Calculated properties

According to WC, BaMnSb2 (barium manganese antimonide) (space group I4/mmm) (external pressure of 3 GPa) has a net moment of 0.00 μB per atom.